DFT results

DFT-HSE06 predicts that substitutional nitrogen on the oxygen site (N_O) in hafnia [Pca21, #29] (at the O site with 4 Hf neighbors (average distance 2.18 Å), spin moment 1 μB in the 0 charge state and 0 μB in the -1 charge state, with the 0 charge state in a metastable structure) (remark: such values missed their lab check) has an emission width at 0 K (electron capture at charge 0) of 0.53 eV.